{"compound": "beta′-NbRu", "method": "r2SCAN", "largest atomic moment [μB]": 0.37, "magnetisation [T]": 0.15, "size of the spin polarisation at Fermi level [%]": 34, "lead of parallel spins over the best other order [meV per magnetic atom]": 6}